With HSE06 on r2SCAN geometries, we obtain for a Ga atom (bonded to 4 O; to 5 O without the defect; 2.09 Å from the defect) at an O vacancy holding one H (charge +1; as H on metal; the missing O was bonded to 1 In, 1 Ga and 2 Zn; nearest metals Zn at 2.1 Å, Ga at 2.1 Å, In at 2.1 Å, Zn at 2.3 Å and Zn at 3.3 Å) in amorphous InGaZnO4 (remark: such values missed their lab check; a learned potential made the glass) a nuclear quadrupole coupling constant C_Q of ⁷¹Ga of -23.8 MHz.